Y₂In₃Al₃ (Pmmm) was studied in r2SCAN, where its electrical resistivity at 300 K equals 12.8 μΩ cm. Sc₂SbSe (R-3m) was studied in r2SCAN, where its electrical resistivity at 300 K equals 32.4 μΩ cm. Within PBEsol, HfZnNiAl (P6₃mc) is found to have an electrical resistivity at 300 K of 49.2 μΩ cm. CaLaSi₂ (Cmcm) was studied in PBEsol, where its electrical resistivity at 300 K equals 43.0 μΩ cm.